With r2SCAN with HSE06 band edges, we obtain for fluorine incorporated on the oxygen sublattice in triclinic Bi4O7 in P-1 (2i site at (0.29, 0.05, 0.44), in equilibrium with the host's decomposition products) a formation energy with Fermi level at valence band top (charge +1) of -0.84 eV.
With r2SCAN with HSE06 band edges, we obtain for Cd2OSe in I-42d a p type limit above valence band of 0.18 eV and a n type limit below conduction band of -1.94 eV.
With DD-RSH-CAM, we obtain for magnesium incorporated on the scandium sublattice in monoclinic Sc2Se3 (scandium(III) selenide) in C2/m (2d site at (0, 0.5, 0.5)) a transition level above valence band (0/-1) of 0.01 eV and a transition level below conduction band (0/-1) of 1.63 eV.
Calculations on a mercury-site vacancy in orthorhombic HgMg2S3 in Fdd2 (growth conditions giving the lowest defect formation energy) with r2SCAN with HSE06 band edges (remark: further charges may be stable) yield a formation energy with Fermi level at valence band top (charge -2) of 5.10 eV.